Simulation summary

We ran HSE06 hybrid DFT on Cd2SeTe in No. 160 (+2% [0001] uniaxial strain) and found that its theoretical energy band gap is 0.96 eV.